Calculated properties

Sn on In's site near the interface of amorphous Al2O3 on bixbyite In2O3(001), 0.9 Å into the bixbyite In2O3 from interface 1 by HISS (remark: one site in one model; shallow levels aren't counted) -> stable net charge for E_F anywhere between E_v and E_c of bixbyite In2O3 1 e